tetragonal PdNiRu2P2 (P-4m2, no. 115)
functional: RPA@r2SCAN
energy of mixing from RuPdP and RuNiP in the F-43m structure: 14.58 meV/atom

cubic Pd3NiRu4P4 (P-43m, no. 215)
functional: LAK
remark: doubtful: it includes the strain energy of another functional's geometry
energy of mixing from RuPdP and RuNiP in the F-43m structure: 12.70 meV/atom